Calculated properties

Sc6Cu5 in Immm was studied in DFT-r2SCAN, where its states at the Fermi level equals 0.66 per eV per atom.
BiFe6Sc12 in Im-3, #204 was studied in DFT-r2SCAN, where its states at the Fermi level equals 0.94 per eV per atom.
As2Bi3Sc6Te in C2/m, #12 was studied in DFT-r2SCAN, where its states at the Fermi level equals 0.28 per eV per atom.
Within DFT-r2SCAN, La3RhIn in C2/m is found to have a states at the Fermi level of 0.87 per eV per atom.
Within DFT-r2SCAN, BaGa3Ir2 in Cmcm, #63 is found to have a states at the Fermi level of 0.39 per eV per atom.
Hg3Zr in Pm-3m, #221 was studied in DFT-r2SCAN, where its states at the Fermi level equals 0.81 per eV per atom.
PtSi3Y in P2/m, #10 was studied in DFT-r2SCAN, where its states at the Fermi level equals 0.20 per eV per atom.
Within DFT-r2SCAN, GeMg2Rh3 in P-3m1, #164 is found to have a states at the Fermi level of 0.22 per eV per atom.
Within DFT-r2SCAN, GaLi2 in Cmcm, #63 is found to have a states at the Fermi level of 0.21 per eV per atom.
AlCu2LaMg in I-4m2, #119 was studied in DFT-r2SCAN, where its states at the Fermi level equals 0.88 per eV per atom.
Within DFT-r2SCAN, Hf5VSi4 in P4/m is found to have a states at the Fermi level of 0.39 per eV per atom.
Ag3Al2Au8 in P2/m, #10 was studied in DFT-r2SCAN, where its states at the Fermi level equals 0.30 per eV per atom.
Within DFT-r2SCAN, IrRh5Ta6 in Immm, #71 is found to have a states at the Fermi level of 0.69 per eV per atom.
NiSiY in I4_1md, #109 was studied in DFT-r2SCAN, where its states at the Fermi level equals 0.62 per eV per atom.
Within DFT-r2SCAN, Sb9ZnZr5 in P4/n, #85 is found to have a states at the Fermi level of 0.30 per eV per atom.
BaBi3 in C2/m was studied in r²SCAN+rVV10, where its states at the Fermi level equals 0.22 per eV per atom.